DFT results

tetragonal ThCoAl<sub>2</sub>P (I4mm, tetragonal) was studied in r2SCAN, where its compression modulus equals 111 GPa.